DFT results

With r²SCAN, we obtain for a Ga atom (bonded to 5 O; 3.69 Å from the defect) at interstitial H (charge +1; as a hydroxyl; nearest metals Ga at 2.5 Å, Ga at 2.7 Å, Ga at 2.7 Å, In at 2.7 Å and Ga at 3.3 Å) in amorphous In-Ga oxide (In:Ga = 1:2) (remark: not checked against measurements; a learned potential made the glass; without the cell's charged background, about 0.2 eV higher per unit of positive charge; with the core hole its sign may differ) an initial-state chemical shift of the Ga 1s binding energy from its mean in the defect-free film of 0.09 eV and a Ga 1s binding energy shift in the initial-state approximation, relative to the same atom without the defect of 0.13 eV.
Calculations on a Ga atom (bonded to 4 O; 2.88 Å from the defect) at an O vacancy holding one H (charge +1; as H on metal; the missing O was bonded to 2 Ga and 1 Zn; nearest metals Ga at 1.7 Å, Zn at 3.0 Å, Ga at 3.0 Å, Ga at 3.2 Å and Ga at 3.5 Å) in a-Ga-Zn-O (cation ratio Ga:Zn = 2:1) with r²SCAN (remark: not checked against measurements; a learned potential made the glass; includes a lasting rearrangement of the glass; without the cell's charged background, about 0.2 eV higher per unit of positive charge; with the core hole its sign may differ) yield an initial-state chemical shift of the Ga 1s binding energy from its mean in the defect-free film of 0.04 eV and a Ga 1s binding energy shift in the initial-state approximation, relative to the same atom without the defect of 0.44 eV.
With r²SCAN, we obtain for a Ga atom (bonded to 5 O; 3.96 Å from the defect) at interstitial H (charge -1; as a hydroxyl; nearest metals Ga at 2.4 Å, Ga at 2.6 Å, Ga at 2.6 Å, In at 2.7 Å and In at 3.4 Å) in a-In-Ga-O (cation ratio In:Ga = 1:1) (remark: not checked against measurements; a learned potential made the glass; metals trap two of the electrons, and in HSE06 such forms are almost never as stable as charge +1; without the cell's charged background, about 0.2 eV higher per unit of positive charge; with the core hole its sign may differ) an initial-state chemical shift of the Ga 1s binding energy from its mean in the defect-free film of -0.09 eV and a Ga 1s binding energy shift in the initial-state approximation, relative to the same atom without the defect of -0.01 eV.
With r²SCAN, we obtain for a Ga atom (bonded to 4 O; 3.42 Å from the defect) at an O vacancy (charge +2; the missing O was bonded to 4 Ga; nearest metals Ga at 2.1 Å, Ga at 2.1 Å, Ga at 2.3 Å, Ga at 2.4 Å and Ga at 3.1 Å) in non-crystalline Ga<sub>2</sub>O<sub>3</sub> (remark: not checked against measurements; a learned potential made the glass; without the cell's charged background, about 0.2 eV higher per unit of positive charge; with the core hole its sign may differ) an initial-state chemical shift of the Ga 1s binding energy from its mean in the defect-free film of 0.28 eV and a Ga 1s binding energy shift in the initial-state approximation, relative to the same atom without the defect of 0.20 eV.
Calculations on a Ga atom (bonded to 5 O; 3.60 Å from the defect) at an O vacancy (charge +2; the missing O was bonded to 3 Ga; nearest metals Ga at 2.2 Å, Ga at 2.3 Å, Ga at 2.4 Å, Ga at 2.9 Å and Ga at 3.3 Å) in a-Ga-Zn-O (cation ratio Ga:Zn = 5:1) with r²SCAN (remark: not checked against measurements; a learned potential made the glass; without the cell's charged background, about 0.2 eV higher per unit of positive charge; with the core hole its sign may differ) yield an initial-state chemical shift of the Ga 1s binding energy from its mean in the defect-free film of 0.11 eV and a Ga 1s binding energy shift in the initial-state approximation, relative to the same atom without the defect of 0.23 eV.
Calculations on a Ga atom (bonded to 5 O; 2.81 Å from the defect) at an O vacancy (charge +2; the missing O was bonded to 1 In and 2 Ga; nearest metals Ga at 2.2 Å, Ga at 2.4 Å, Ga at 2.8 Å, Ga at 2.8 Å and In at 2.9 Å) in a-In-Ga-O (cation ratio In:Ga = 1:5) with r²SCAN (remark: not checked against measurements; a learned potential made the glass; without the cell's charged background, about 0.2 eV higher per unit of positive charge; with the core hole its sign may differ) yield an initial-state chemical shift of the Ga 1s binding energy from its mean in the defect-free film of 0.08 eV and a Ga 1s binding energy shift in the initial-state approximation, relative to the same atom without the defect of 0.15 eV.
Calculations on a Ga atom (bonded to 4 O; 2.84 Å from the defect) at interstitial H (charge -1; as a hydroxyl; nearest metals Ga at 2.4 Å, Ga at 2.6 Å, Zn at 2.7 Å, Ga at 2.8 Å and In at 3.0 Å) in non-crystalline In–Ga–Zn oxide with [In]:[Ga]:[Zn] = 1:4:1 with r²SCAN (remark: not checked against measurements; a learned potential made the glass; it may ionize in a larger cell; metals trap two of the electrons, and in HSE06 such forms are almost never as stable as charge +1; without the cell's charged background, about 0.2 eV higher per unit of positive charge; with the core hole its sign may differ) yield an initial-state chemical shift of the Ga 1s binding energy from its mean in the defect-free film of -0.13 eV and a Ga 1s binding energy shift in the initial-state approximation, relative to the same atom without the defect of -0.10 eV.
Calculations on a Ga atom (bonded to 4 O; to 5 O without the defect; 3.63 Å from the defect) at an O vacancy with one H 3.3 Å away (charge -1; as H on metal; the missing O was bonded to 2 Ga and 1 Zn; the metals nearest to the vacant site are In at 1.5 Å, Ga at 1.8 Å, Zn at 2.1 Å, In at 3.2 Å and Ga at 3.3 Å) in non-crystalline In–Ga–Zn oxide with [In]:[Ga]:[Zn] = 1:2:1 with r²SCAN (remark: not checked against measurements; a learned potential made the glass; metals trap two of the electrons, and in HSE06 such forms are almost never as stable as charge +1; without the cell's charged background, about 0.2 eV higher per unit of positive charge; with the core hole its sign may differ) yield an initial-state chemical shift of the Ga 1s binding energy from its mean in the defect-free film of -0.06 eV and a Ga 1s binding energy shift in the initial-state approximation, relative to the same atom without the defect of -0.09 eV.
Calculations on a Ga atom (neighbours O at 1.85, 1.92 and 1.96 Å; H at 1.54 Å; nearest metal Ga at 2.91 Å; 1.54 Å from the defect) at interstitial H (charge -1; as H on metal; nearest metals Ga at 1.5 Å, Zn at 2.8 Å, Zn at 2.9 Å, Ga at 3.1 Å and Ga at 3.2 Å) in a-Ga-Zn-O (cation ratio Ga:Zn = 1:1) with r²SCAN (remark: not checked against measurements; a learned potential made the glass; usually not the lowest form at this charge; without the cell's charged background, about 0.2 eV higher per unit of positive charge; with the core hole its sign may differ) yield an initial-state chemical shift of the Ga 1s binding energy from its mean in the defect-free film of -0.33 eV and a Ga 1s binding energy shift in the initial-state approximation, relative to the same atom without the defect of -0.56 eV.